DFT results

vdW-DF2 gives RhSc3S6 (No. 148) an E_form of -1.68 eV per atom.

r2SCAN meta-GGA gives YSc2GaN4 (No. 25) (in the YIn2GaN4 lattice) a lowest q = 0 optical phonon frequency ν_opt (minus sign if imaginary) of 119.9 1/cm.

optB86b-vdW gives NbV2Au9 (No. 164) a magnetic moment of 0.53 μB per atom.

MACE-MPA-0 (machine-learned potential) predicts that Ti2Pt2NiCuAl2 (No. 115) (ε = -3% along [001], all other strain components zero) (remark: without LO-TO splitting) has a highest phonon wavenumber at q = 0 (without LO–TO splitting) of 330 1/cm.